Simulation summary

AlNi4Ge (Pmc2_1, #26), Tl_Al, substitution level 1/4 by PET-OMat-S (machine-learned potential) -> ΔE_sub 2.82 eV
FeOs2RuAl8 (Pm) by DFT (r2SCAN) -> magnetic moment 0.11 Bohr magnetons per atom
Ti3MoCo2 (P4/mmm), (101) surface, 8.6 Å film by hybrid DFT (HSE06) (remark: doubtful: it includes the strain energy of another functional's geometry) -> γ_surf 2.69 J/m2
Cd6ZnHg3Se2Te8 (Pm) by hybrid DFT (HSE06) (remark: doubtful: it includes the strain energy of another functional's geometry) -> ΔE_mix vs. R3m Cd3Hg2SeTe4 and R3m Cd3Zn2SeTe4 0.244 meV atom⁻¹